formula & space group & method & result \\
\hline
C13H23BN2 & P21 & r²SCAN+rVV10 & number of 2p electrons per nitrogen atom in filled states 3.0; mean energy of the filled nitrogen 2p states measured from the valence band edge -6.09 eV \\
MgCdTi2O6 & R3 & r2SCAN & number of 4d electrons per cadmium atom in filled states 9.9; mean energy of the filled cadmium 4d states measured from the valence band edge -6.25 eV; number of 3d electrons per titanium atom in filled states 2.0; mean energy of the filled titanium 3d states measured from the valence band edge -2.87 eV; number of 2p electrons per oxygen atom in filled states 5.1; mean energy of the filled oxygen 2p states measured from the valence band edge -2.13 eV \\
Cr4InGeN2 & P-6m2 & r2SCAN & number of 3d electrons per chromium atom in filled states 4.8; occupied Cr 3d band center relative to the Fermi level -2.41 eV; number of 5s electrons per indium atom in filled states 1.1; occupied In 5s band center relative to the Fermi level -6.01 eV; number of 5p electrons per indium atom in filled states 2.2; occupied In 5p band center relative to the Fermi level -3.42 eV \\
Pd5Au & C2/m & r2SCAN & number of 4d electrons per palladium atom in filled states 9.3; occupied Pd 4d band center relative to the Fermi level -2.38 eV; number of 5d electrons per gold atom in filled states 9.7; occupied Au 5d band center relative to the Fermi level -4.07 eV \\
Cs6AuCl5 & C2/m & r²SCAN+rVV10 & number of 5p electrons per cesium atom in filled states 6.0; mean energy of the filled cesium 5p states measured from the valence band edge -7.14 eV; number of 5d electrons per gold atom in filled states 10; mean energy of the filled gold 5d states measured from the valence band edge -1.02 eV; number of 3p electrons per chlorine atom in filled states 5.8; mean energy of the filled chlorine 3p states measured from the valence band edge -1.57 eV \\
Ni5GaBi & P4/mmm & r2SCAN & number of 6s electrons per bismuth atom in filled states 1.7; occupied Bi 6s band center relative to the Fermi level -11.82 eV; number of 6p electrons per bismuth atom in filled states 3.5; occupied Bi 6p band center relative to the Fermi level -3.96 eV \\
Sr2Mn12P7 & P-6 & r2SCAN & number of 3d electrons per manganese atom in filled states 5.7; occupied Mn 3d band center relative to the Fermi level -3.09 eV; number of 3p electrons per phosphorus atom in filled states 4.2; occupied P 3p band center relative to the Fermi level -4.63 eV \\
Ba2LaAlSe5 & Cmc21 & r²SCAN+rVV10 & number of 5p electrons per barium atom in filled states 6.0; mean energy of the filled barium 5p states measured from the valence band edge -12.05 eV; number of 5d electrons per lanthanum atom in filled states 1.8; number of 4f electrons per lanthanum atom in filled states 0.2; mean energy of the filled lanthanum 4f states measured from the valence band edge -0.84 eV; number of 3p electrons per aluminum atom in filled states 1.7 \\